Calculated properties

Zr₆C₂N (P3̄m1) was studied in r2SCAN, where its volume per atom equals 17 Å3/atom.